formula; symmetry; method; result
trigonal Ba₃TeS₂; P-3m1; r2SCAN+rVV10; "B/G ratio 1.75; longitudinal sound velocity 3.94 km s⁻¹; shear sound velocity 2.24 km s⁻¹; average elastic wave velocity vm 2.49 km s⁻¹; Debye temp. 225 K; κ_min 0.43 W/m-K"
NbVO4; C2/m; r2SCAN+U; "electron m* at 6° relative to the c axis 4.5 m_e; electron effective mass along the b axis 7.4 m_e; electron effective mass at 6° from the normal to the bc plane 12 m_e"
monoclinic Zr₅CS₅; C2/m; r2SCAN; "intraband plasma frequency 3.83 eV; rms Fermi velocity ⟨v_F²⟩^(1/2) 6.02 ×10⁵ m/s; product of electrical resistivity ρ and carrier mean free path λ 22.3 ×10⁻¹⁶ Ω m²; smallest principal plasma frequency 1.33 eV; max. plasma freq. 6.24 eV; ρ × λ (best axis) 9.20 ×10⁻¹⁶ Ω m²"
Na3Sr2PaS6; C2/m; r2SCAN+rVV10 shifted to the HSE06 gap; "static refractive index n(0) 2.13; high-frequency dielectric constant 4.52; refractive index at a wavelength of 589 nm 2.22; long-wavelength birefringence 0.053; birefringence (λ = 589 nm) 0.059; Abbe number (νd) 15"
Sc2HfGa; P4/mmm; r2SCAN; "width of the hyperbolic region 0.00 eV; avg. Im ε_inter for λ from 800 to 2500 nm 33"
hexagonal La₅Sn₃As (lanthanum tin arsenide); P6₃/mcm; r2SCAN; "average Bader charge of La 1.42 e; average Bader charge of Sn -1.83 e; average Bader charge of As -1.61 e"
rhombohedral UB₂C; R-3m; r2SCAN; total spin moment M_spin with spin–orbit coupling (SOC) 0.67 μB per formula unit
rhombohedral Ca-Pd-Pt compound CaPd₂Pt; R-3m; r2SCAN; V/N 18.3 A^3/atom
RaLa2ZnS5; I4/mcm; r2SCAN+rVV10; "radium electric field gradient (Vzz) -9.92 ×10²¹ V/m²; ηQ(Ra) 0.00; lanthanum electric field gradient (Vzz) -4.38 ×10²¹ V/m²; ηQ(La) 0.37; magnitude of e²qQ/h at the La site 21.8 MHz; highest ν_NQR(La) 4.61 MHz"
tetragonal Rh-Zn-Al compound RhZn₂Al; I-4m2; r2SCAN; formation energy from the elements -0.50 eV atom⁻¹
tetragonal KAc₅S₈ (potassium actinium sulfide); I-4; r2SCAN+rVV10; V/N 26.4 A^3/atom
orthorhombic La₄SeS₃; Cmmm; r2SCAN+rVV10; "width of the hyperbolic region 0.00 eV; avg. Im ε_inter for λ from 800 to 2500 nm 13"
MgInAl; C2/m; r2SCAN; "magnesium electric field gradient (Vzz) 0.09 ×10²¹ V/m²; ηQ(Mg) 0.01; magnitude of e²qQ/h at the Mg site 0.425 MHz; highest ν_NQR(Mg) 0.127 MHz; indium electric field gradient (Vzz) -4.36 ×10²¹ V/m²; ηQ(In) 0.01"
triclinic V₄O₃F₉; P1; r2SCAN+U shifted to the HSE06 gap; "static refractive index n(0) 1.82; high-frequency dielectric constant 3.32; refractive index at a wavelength of 589 nm 1.90; long-wavelength birefringence 0.497; birefringence (λ = 589 nm) 0.607; Abbe number (νd) 10"
triclinic Na(O₂)F₂; P-1; r2SCAN+rVV10 shifted to the HSE06 gap; "threshold energy for direct absorption of 10 per micrometer 2.00 eV; maximum theoretical PV efficiency for a 0.5-micrometer-thick absorber (direct absorption only) 22.6 %"
NaVSe2; R-3m; r2SCAN; "Im ε_inter at ħω = 3 eV 5.9; Im ε_inter at ħω = 5 eV 6.1"
monoclinic Cs₂CuPu₃O₁₂ (cesium copper plutonium oxide); C2/m; r2SCAN; formation energy from the elements -2.24 eV atom⁻¹
monoclinic In-Ga-Sn compound In₄GaSn₄; P2/m; r2SCAN; "real part of the relative permittivity at 633 nm -39; imaginary part of the relative permittivity at 633 nm 27"
triclinic C₁₈H₁₃ClN₂O₂; P-1; r2SCAN+rVV10 shifted to the HSE06 gap; "static refractive index n(0) 1.99; high-frequency dielectric constant 3.97; refractive index at a wavelength of 589 nm 2.21; long-wavelength birefringence 0.738; birefringence (λ = 589 nm) 1.121; threshold energy for direct absorption of 1 per micrometer 2.58 eV"
monoclinic K₂CeSc₂S₆ (potassium cerium scandium sulfide); C2/m; r2SCAN+rVV10; "electron DOS mass mde 36 m_e; Nc at room temperature 5.3e+21 per cm³; CB1–CB2 separation 0.15 eV; hole effective mass mp* 1.3 m_e; m*_DOS,h 2.6 m_e; Nv at room temperature 1.1e+20 per cm³"
monoclinic CdTa(BF₄)F₆; P2₁/c; HSE06; calculated band-gap energy 8.32 eV
tetragonal Li₂CaTiO₄ (lithium calcium titanium oxide); I-42m; r2SCAN shifted to the HSE06 gap; "static refractive index n(0) 1.85; high-frequency dielectric constant 3.44; refractive index at a wavelength of 589 nm 1.89; long-wavelength birefringence 0.012; birefringence (λ = 589 nm) 0.014; Abbe number (νd) 41"
rhombohedral Rb₂Hf₃OF₁₂; R-3m; r2SCAN; "electron DOS mass mde 27 m_e; Nc at room temperature 3.5e+21 per cm³; CB1–CB2 separation 0.00 eV; hole effective mass mp* 37 m_e; m*_DOS,h 19 m_e; Nv at room temperature 2.1e+21 per cm³"
Li6BeZrF12; I41/amd; r2SCAN; "average Bader charge of Li 0.92 e; average Bader charge of Be 1.78 e; average Bader charge of Zr 2.89 e; average Bader charge of F -0.85 e"
orthorhombic RbScCl₄ (rubidium scandium chloride); Pbcn; HSE06; "calculated direct gap Eg^dir 5.62 eV; calculated band gap with SOC 5.59 eV"
orthorhombic Sc-Ni-Ga compound ScNiGa₂; Cmcm; r2SCAN; "Sc 3d PDOS at EF (states/eV/Sc atom) 0.61; Ni 3d PDOS at EF (states/eV/Ni atom) 0.30; Ga 4s PDOS at EF (states/eV/Ga atom) 0.020; Ga 4p PDOS at EF (states/eV/Ga atom) 0.21"
triclinic AgGeF₆; P-1; HSE06; calculated direct gap Eg^dir 3.12 eV
rhombohedral K₃AgSe₂ (potassium silver selenide); R-3c; r2SCAN+rVV10; energy offset between the first and second valence bands 0.00 eV
orthorhombic Cs₂Ag₂VTe₄ (cesium silver vanadium telluride); C222; r2SCAN+rVV10; "Cs 5p electron count per atom (filled states) 6.0; EF-referenced center of mass of the occupied Cs 5p partial DOS -9.13 eV; Ag 4d electron count per atom (filled states) 9.9; EF-referenced center of mass of the occupied Ag 4d partial DOS -4.39 eV; V 3d electron count per atom (filled states) 3.8; EF-referenced center of mass of the occupied V 3d partial DOS -1.88 eV"
monoclinic C₂₀H₁₇N₃; P2₁; r2SCAN+rVV10; "hole effective mass along the b axis 3.0 m_e; hole effective mass along the c axis 8.4 m_e"
cubic PuAl₃; -; r2SCAN; "Pu 6d electron count per atom (filled states) 3.3; EF-referenced center of mass of the occupied Pu 6d partial DOS -2.61 eV; Pu 5f electron count per atom (filled states) 5.4; EF-referenced center of mass of the occupied Pu 5f partial DOS -0.86 eV; Al 3p electron count per atom (filled states) 1.7; EF-referenced center of mass of the occupied Al 3p partial DOS -2.70 eV"
monoclinic CoCrS₃ (cobalt chromium sulfide); P2₁/m; r2SCAN; "effective mass of electrons in the [101] direction 0.54 m_e; electron effective mass along the b axis 0.70 m_e; electron effective mass me* at 21° to [10−1] 3.2 m_e"